DFT results

We ran DFT (PBEsol) on HfSeH₂ (I4mm) and found that its compression modulus is 97 GPa.